Crystal; Symmetry; Method; Result
Mg2Cr3TiS8; R-3m; DFT-r2SCAN; "nearest neighbours (Mg–S) 2.42 Å; nearest neighbours (Cr–S) 2.43 Å; nearest neighbours (Ti–S) 2.48 Å"
MnRuPtZn; F-43m; DFT-r2SCAN; "nearest neighbours (Mn–Pt) 2.62 Å; nearest neighbours (Ru–Zn) 2.62 Å"
Sr2PdCu4Sb3; P-4m2; DFT-r2SCAN; "nearest neighbours (Cu–Sb) 2.57 Å; nearest neighbours (Pd–Cu) 2.60 Å; nearest neighbours (Sr–Sb) 3.38 Å"
BiKrF7; P21/c; r2SCAN+rVV10; "nearest neighbours (Kr–F) 1.81 Å; nearest neighbours (Bi–F) 1.98 Å"
LiAcPt2Sn2; P-3m1; DFT-r2SCAN; "nearest neighbours (Pt–Sn) 2.67 Å; nearest neighbours (Li–Sn) 2.94 Å; nearest neighbours (Ac–Pt) 3.42 Å"
Ba6Sb2NSe; P2_1/c; r2SCAN+rVV10; "nearest neighbours (Ba–N) 2.72 Å; nearest neighbours (Ba–Se) 3.18 Å; nearest neighbours (Ba–Sb) 3.47 Å"
Y2MgNi4Sn3; P-4m2; DFT-r2SCAN; "nearest neighbours (Ni–Sn) 2.43 Å; nearest neighbours (Mg–Ni) 2.54 Å; nearest neighbours (Y–Ni) 3.24 Å"
MgTi2VO6; R3; r2SCAN+U; "nearest neighbours (Ti–O) 1.87 Å; nearest neighbours (Mg–O) 2.03 Å; nearest neighbours (V–O) 2.09 Å"
BaScB12; Fm-3m; DFT-r2SCAN; "nearest neighbours (B–B) 1.68 Å; nearest neighbours (Ba–B) 3.06 Å; nearest neighbours (Sc–B) 3.06 Å"
EuO2; C2/m; DFT-r2SCAN; "nearest neighbours (O–O) 1.47 Å; nearest neighbours (Eu–O) 2.30 Å"
PdAsSe4; P2/m; r2SCAN+rVV10; "nearest neighbours (Pd–Se) 2.52 Å; nearest neighbours (As–Se) 2.56 Å"
CsYGeI6; P312; r2SCAN+rVV10; "nearest neighbours (Ge–I) 2.99 Å; nearest neighbours (Y–I) 3.02 Å; nearest neighbours (Cs–I) 3.76 Å"
Na2Zn2S3; C2/c; DFT-r2SCAN; "nearest neighbours (Zn–S) 2.32 Å; nearest neighbours (Na–S) 2.72 Å"
AuInCl4; I-4; r2SCAN+rVV10; "nearest neighbours (In–Cl) 2.39 Å; nearest neighbours (Au–Cl) 2.55 Å"
Zr2TiNiPd3As4; Pm; DFT-r2SCAN; "nearest neighbours (Ni–As) 2.38 Å; nearest neighbours (Pd–As) 2.45 Å; nearest neighbours (Zr–As) 2.64 Å; nearest neighbours (Ti–As) 2.71 Å"
YMgAu2Zn2; P-3m1; DFT-r2SCAN; "nearest neighbours (Au–Zn) 2.58 Å; nearest neighbours (Mg–Zn) 2.92 Å; nearest neighbours (Y–Au) 3.14 Å"
Ag5Se2F; Cm; DFT-r2SCAN; "nearest neighbours (Ag–F) 2.34 Å; nearest neighbours (Ag–Se) 2.60 Å"
YAuSn; P63mc; DFT-r2SCAN; "nearest neighbours (Au–Sn) 2.81 Å; nearest neighbours (Y–Au) 2.98 Å"
MnAu5Zn4; P4/mmm; DFT-r2SCAN; "nearest neighbours (Au–Zn) 2.72 Å; nearest neighbours (Mn–Au) 2.78 Å"
C10H12N2O4Zn; P2/c; r2SCAN+rVV10; "nearest neighbours (N–H) 1.02 Å; nearest neighbours (H–C) 1.08 Å; nearest neighbours (C–O) 1.25 Å; nearest neighbours (C–C) 1.38 Å; nearest neighbours (Zn–O) 1.95 Å"
AuTa2S6; C2/m; r2SCAN+rVV10; "nearest neighbours (Au–S) 2.40 Å; nearest neighbours (Ta–S) 2.48 Å"
HfIn3; I4/mmm; DFT-r2SCAN; "nearest neighbours (Hf–In) 3.00 Å; nearest neighbours (In–In) 3.00 Å"
ScPuCl5; C2/c; r2SCAN+rVV10; "nearest neighbours (Sc–Cl) 2.42 Å; nearest neighbours (Pu–Cl) 2.84 Å"
Ti2Ni3PdAl2; P-4m2; DFT-r2SCAN; "nearest neighbours (Ti–Ni) 2.53 Å; nearest neighbours (Ni–Al) 2.56 Å; nearest neighbours (Pd–Al) 2.60 Å"
Tl2NpCl4F2; C2/m; r2SCAN+rVV10; "nearest neighbours (Np–F) 2.09 Å; nearest neighbours (Np–Cl) 2.65 Å; nearest neighbours (Tl–F) 2.79 Å"
YAgHgCd; F-43m; DFT-r2SCAN; "nearest neighbours (Ag–Cd) 3.04 Å; nearest neighbours (Y–Ag) 3.04 Å; nearest neighbours (Y–Hg) 3.04 Å"
Fe2WO6; Pnnm; r2SCAN+U; "nearest neighbours (W–O) 1.88 Å; nearest neighbours (Fe–O) 1.94 Å"
Y2FeSi; Amm2; DFT-r2SCAN; "nearest neighbours (Fe–Si) 2.46 Å; nearest neighbours (Y–Si) 2.98 Å; nearest neighbours (Y–Fe) 2.99 Å"
Ca2Cu3Si5; Ibam; DFT-r2SCAN; "nearest neighbours (Cu–Si) 2.35 Å; nearest neighbours (Ca–Si) 2.99 Å"
C8H14Cl2Cu2N4S2; P2_1/c; r2SCAN+rVV10; "nearest neighbours (N–H) 1.02 Å; nearest neighbours (C–H) 1.08 Å; nearest neighbours (C–N) 1.31 Å; nearest neighbours (C–S) 1.71 Å; nearest neighbours (Cu–N) 1.98 Å; nearest neighbours (H–Cl) 2.14 Å"
Pd5BiTe; P4/mmm; DFT-r2SCAN; "nearest neighbours (Pd–Te) 2.66 Å; nearest neighbours (Pd–Bi) 2.88 Å; nearest neighbours (Pd–Pd) 2.88 Å"
FeCu2Al4; I4/mmm; DFT-r2SCAN; "nearest neighbours (Fe–Al) 2.45 Å; nearest neighbours (Cu–Al) 2.53 Å"